According to GGA-PBEsol, Si2CGe (P-4m2, No. 115) (remark: without LO-TO splitting) has a highest Γ-point phonon frequency of 629 cm⁻¹.
At the MS0 level, Ga5As3Sb2 (R3m, No. 160) (remark: doubtful: it includes the strain energy of another functional's geometry) shows a ΔEf of -0.24 eV per atom.
At the HSE06+D3(BJ) level, Mo2S2SeTe (Cm, No. 8) ((100) plane strained biaxially by +2%) shows a V/N of 19.1 Å³ per atom.
According to GGA-PBEsol, palladium diselenide (Pa-3, No. 205) (under an applied pressure of 8 GPa) has a lattice parameter along the a axis of 6.012 Å, a theoretical density of 8.080 g/cm3, a nearest-neighbor distance averaged over all atoms of 2.486 Å, a shortest Pd–neighbor distance in the first coordination shell of 2.504 Å, a maximum distance from Pd to its first-shell neighbors of 2.504 Å and a dilatation ΔV/V of -6.750 %. When PdSe2 (distorted pyrite-type orthorhombic, Pbca) at ambient pressure is measured, the density is 6.77 g/cm³.
At the HSE06 hybrid DFT level, Co2NiAl (P4/mmm, No. 123) (under an applied pressure of 12 GPa) shows a lowest zone-center optical phonon frequency (negative if imaginary) of 187.8 cm⁻¹.
At the PET-OMAD-S (machine-learned potential) level, lithium tetraselenophosphate (P-43m, No. 215) shows a Hill shear modulus of 2.88 GPa, a Young's modulus E in the Hill approximation of 7.81 GPa, a C11 of 19.56 GPa, a C12 of 3.64 GPa, a C44 of 1.22 GPa and a Poisson's ratio (Hill) of 0.355.
At the GGA-PBEsol level, MoNiAl (Imma, No. 74) shows a ρ(300 K) of 34.5 μΩ-cm.
According to r2SCAN+D3(BJ)-ATM, KNaAsH (P3m1) (on the lattice of KNaPH) has a lowest zone-center optical phonon frequency (negative if imaginary) of 66.88 cm⁻¹, an average electronic part of the relative permittivity of 4.630 and a directionally averaged long-wavelength refractive index of 2.152.
According to r2SCAN meta-GGA, Ta2CuAs4 (P-4m2, No. 115) has a V/N of 17.4 Å³ per atom.
At the PET-OMat-S (machine-learned potential) level, KAgC2 (P4/mmm, No. 123) shows a lowest zone-center optical phonon frequency (negative if imaginary) of 69.06 cm⁻¹.
At the r2SCAN meta-GGA level, InGa3S2Se4 (P1, No. 1) shows a highest zone-center phonon frequency of the computed cell of 387.0 cm⁻¹ and an E_mix (ref. Ga2SSe2 and In2SSe2, both Imm2) of 3.988 meV/atom.
According to HSE06 hybrid DFT, MgCuTe2 (Amm2, No. 38) has a density of states within about 0.2 eV of the Fermi energy of 0.318 states/eV per atom and a mean Fermi velocity ⟨vF⟩ of 7.214 10⁵ m/s.
According to GGA-PBEsol, InAl2NP2 (I-4m2, No. 119) has a ΔEf of -0.48 eV per atom.
At the MACE-MPA-0 (machine-learned potential) level, V3N2 (R-3c, No. 167) (remark: without LO-TO splitting) shows a highest Γ-point phonon frequency of 518 cm⁻¹.
At the GGA-PBEsol level, La2Ag4ZnIn3 (Amm2) (remark: without LO-TO splitting) shows a highest Γ-point phonon frequency of 229 cm⁻¹.
According to GGA-PBEsol, SrAg5 (F-43m, No. 216) has a lowest zone-center optical phonon frequency (negative if imaginary) of 51.68 cm⁻¹.
According to WC, gamma-TiAl (P4/mmm) (+3.6% shear strain between [001] and [110]) has a lowest zone-center optical phonon frequency (negative if imaginary) of 259.7 cm⁻¹.
According to MVS, LiTaPtZn (F-43m, No. 216) has a hole effective mass mh* harmonically averaged over directions of 0.382 m_e.
At the PET-OMat-S (machine-learned potential) level, beta-aluminium titanate shows an orientation-averaged phonon thermal conductivity at room temperature of 9.780 W/mK and an average κL at room temperature (isotopically pure) of 9.806 W/mK. In experiments on it, the thermal conductivity is 2 W/(m K) (tialite, ceramic, sintered at 1500 C, density only 2.9-3.0 g/cm3).
At the r2SCAN meta-GGA level, CsCl-type RhMn (lattice parameters set to RhGa values) shows a density of states within about 0.2 eV of the Fermi energy of 0.768 states/eV per atom, a mean Fermi velocity ⟨vF⟩ of 4.213 10⁵ m/s, a spin polarisation of the electronic states near the Fermi level of 72.03 % and a maximum local spin moment of 3.725 μ_B. In experiments on unstrained RhMn (tetragonal CuAu (L1_0) type, P4/mmm), the ordered moment is 2.3 μB (for Mn, 77 K, neutron diffraction).
According to GGA-PBEsol, magnesium selenide (Cm, No. 8) has a calculated bandgap energy of 2.52 eV. As measured, MgSe (zinc blende, F-43m) has a band gap of 4.05 eV (300 K).
At the GGA-PBEsol level, Cu2Ga3 (P-3m1, No. 164) shows a ΔEf of -0.07 eV per atom.
According to GGA-PBEsol, InAl2GaAsP3 (Pm, No. 6) has a ΔEf of -0.39 eV per atom.
According to HSE06 hybrid DFT, BaCuZnGa2 (I-4m2, No. 119) has a lowest zone-center optical phonon frequency (negative if imaginary) of 49.24 cm⁻¹.
At the GGA-PBEsol level, Hf4ZnC2P (P-6m2, No. 187) shows a B0 of 150 GPa.
According to vdW-DF3-opt1, GeSnSSe (Cm, No. 8) has a V/N of 23.4 Å³ per atom.
According to r2SCAN meta-GGA, HfTi2SnC4 (P3m1) (remark: doubtful) has an electron effective mass m* of 0.54 m_e.
At the BLYP level, Mg3ZnO4 (P3m1, No. 156) (uniaxial [0001] strain of -1%) shows a calculated bandgap energy of 2.31 eV.
At the WC level, tungsten(VI) oxide (Pbcm, No. 57) (uniaxial [100] strain of +0.75%) shows a calculated lowest direct bandgap of 0.852 eV. Experimentally, unstrained WO3 (P21/c) has a smallest direct gap of 3.5 eV (direct optical gap, photoelectrochemical).
According to HSE06 hybrid DFT, Ti5Fe (P4/mmm) has a B0 of 139 GPa.
According to HSE06 hybrid DFT, DyRuSi3 (I4mm, No. 107) has a calculated bandgap energy of 0.00 eV.
According to GGA-PBEsol, Ti4RuCu (P4/mmm, No. 123) (lattice parameters set to Ti4RuAg values) has a ρλ along the c-axis of 42.07 10⁻¹⁶ Ω m².